Computed values

When Al1 Ga1 Nb2 Sb2 (space group P$\bar{4}$m2) is calculated with DFT-HSE06, the mean density of states in a window of roughly ±0.2 eV centred on E$_{F}$ is 0.402 states/eV per atom, the Voigt–Reuss–Hill shear modulus is 85.97 GPa, the Young's modulus (Voigt–Reuss–Hill average) is 211.2 GPa, the C$_{11}$ is 199.3 GPa, the C$_{12}$ is 110.3 GPa and the C$_{13}$ is 77.47 GPa.
We ran DFT-PBEsol on Mg2 S3 Se1 Zn2 (space group Cmm2) and found that its atomic volume is 21.6 Å^3/atom.
We ran r2SCAN+D3(BJ)-ATM on Cd2GeSe4 (space group I-42m) (+1.6% biaxial strain in the (001) plane) and found that its average ε$_{∞}$ is 6.103 and its mean long-wavelength refractive index is 2.470.
When Cl1 Cs2 Hg1 (space group Cmcm) is calculated with DFT-r2SCAN, the density ρ is 4.388 g/cm³, the average nearest-neighbor distance is 3.348 Å, the lattice parameter a is 5.035 Å, the unit-cell edge length b is 29.57 Å, the lattice parameter c is 5.102 Å and the average Cl-site bond length (6 nearest neighbors) is 3.552 Å.
We ran DFT-r2SCAN on As3 Ga1 In4 P2 (space group R3m) (under 3 GPa) and found that its atomic volume is 25.2 Å^3/atom.
We ran DFT-PBEsol on Si7 Sn3 (space group I$\bar{4}$m2) (under 0.5 GPa) and found that its atomic volume is 23.6 Å^3/atom.
We ran r2SCAN+rVV10 on C5 Cr1 Si3 Ti1 (space group P3m1) ((0001) biaxial strain, ε = +1%) and found that its magnetization M is 0.20 μB per atom.
We ran HSE12 on Al1 Cu2 In1 Te4 (space group I$\bar{4}$) and found that its bulk modulus K is 50 GPa.
When Ga2Te5 (space group I4/m) (-2.4% biaxial strain in the (001) plane) is calculated with WC, the strain energy is 6.626 meV atom⁻¹ and the mean in-plane stress σ$_{∥}$ (positive = tensile) is -1.678 GPa.
We ran PBEsol+D3(BJ) on P3 Sb1 Sn2 Zn2 (space group C2) and found that its atomic volume is 23.4 Å^3/atom.
When Ta5 V1 (space group P4/mmm) is calculated with DFT-HSE06, the frequency of the lowest Γ-point optical mode (negative values denote imaginary frequencies) is 48.52 1/cm.
When LiZrNO (space group Pmmn) is calculated with DFT-PBEsol (remark: doubtful), the direction-averaged hole mass m$_{h}$ (harmonic mean) is 0.456 m_e.
When As1 Sc4 Se3 (space group Cmmm) ((001) biaxial strain, ε = +3%) is calculated with r2SCAN+rVV10, the atomic volume is 21.0 Å^3/atom.
When Rh1 Sr2 (space group Fm$\bar{3}$m) is calculated with DFT-r2SCAN (remark: without LO-TO splitting), the highest-frequency Γ mode without LO–TO splitting is 125 1/cm.
We ran DFT-HSE06 on Al2 Ga2 P3 Sb1 (space group Amm2) (at the lattice parameters of Ga$_{2}$Al$_{2}$As$_{3}$Sb) and found that its calculated energy gap is 0.70 eV.
We ran r2SCAN+SOC on Mo5 Ta1 V2 (space group I4/mmm) and found that its atomic volume is 15.3 Å^3/atom.
When Br6 K2 La1 Rb1 (space group R3) is calculated with DFT-HSE06, the calculated smallest valence-to-conduction band gap at the same k-point is 5.884 eV.
We ran DFT-HSE06 on Au2 S2 Se2 Si1 Zn1 (space group C2) (remark: doubtful: it relaxed to a cell whose proportions differ from the given one's by over 8%) and found that its calculated energy gap is 2.50 eV.
When GePb5C2 (space group Pmm2) is calculated with DFT-HSE06 (remark: doubtful), the mean density of states in a window of roughly ±0.2 eV centred on E$_{F}$ is 0.236 states/eV per atom.
We ran DFT-r2SCAN on NiAu4Ag (space group P4/mmm) (+4.5% shear strain between [100] and [001]) (remark: without LO-TO splitting) and found that its highest-frequency Γ mode without LO–TO splitting is 215 1/cm.
We ran r2SCAN-L on Ca1 Pb2 S1 Se2 Sr1 Te1 (space group Pm) and found that its electron effective mass is 0.26 m_e.
We ran DFT-r2SCAN on C1 Ti1 W1 (space group I4$_{1}$md) and found that its electron-phonon resistivity at 300 K is 32.2 μΩ cm.
When Al3 N2 Sb1 (space group P3m1) is calculated with PBEsol+D3(BJ), the atomic volume is 14.5 Å^3/atom.
We ran DFT-r2SCAN on Ga1 N4 Sc2 Y1 (space group C2/m) (at the lattice parameters of Sc$_{2}$InGaN$_{4}$) (remark: without LO-TO splitting) and found that its highest-frequency Γ mode without LO–TO splitting is 691 1/cm.
We ran WC on Cu3 Li1 (space group Pmm2) (at the lattice parameters of PdCu$_{3}$) (remark: doubtful) and found that its avg. Fermi velocity v$_{F}$ is 8.334 10⁵ m/s.
When Cd2 Hg1 S1 Te2 (space group Imm2) is calculated with PET-MAD-S 1.6 (machine-learned potential), the frequency of the lowest Γ-point optical mode (negative values denote imaginary frequencies) is 11.30 1/cm, the direction-averaged lattice contribution to the thermal conductivity at 300 K is 1.147 W/mK and the direction-averaged lattice contribution to the thermal conductivity at 300 K with every element isotopically pure is 1.154 W/mK.
When C1 Nb1 W1 (space group P4/nmm) is calculated with PET-MAD-S 1.6 (machine-learned potential), the C$_{44}$ is 114.0 GPa, the Poisson's ratio (Voigt–Reuss–Hill average) is 0.293, the longitudinal sound speed in the polycrystalline material is 6.084 km s⁻¹, the aggregate shear-wave velocity V$_{S}$ is 3.293 km s⁻¹ and the Debye temperature from elastic constants is 464.5 K.
When Ta4 V3 (space group P6/mmm) is calculated with MS1, the atomic volume is 16.0 Å^3/atom.
We ran vdW-DF3-opt2 on Ir4 Sc1 Y3 (space group P4/mmm) and found that its atomic volume is 18.8 Å^3/atom.
When Zr4Nb3 (space group I4/mmm) is calculated with PET-OMat-S (machine-learned potential), the frequency of the lowest Γ-point optical mode (negative values denote imaginary frequencies) is 32.09 1/cm.
We ran r2SCAN+SOC on C1 N1 Sn2 Zr4 (space group P$\bar{3}$m1) and found that its mean density of states in a window of roughly ±0.2 eV centred on E$_{F}$ is 0.365 states/eV per atom.
When Ga1 Ir1 Ru1 V1 (space group F$\bar{4}$3m) is calculated with MACE-MPA-0 (machine-learned potential), the frequency of the lowest Γ-point optical mode (negative values denote imaginary frequencies) is 164.7 1/cm.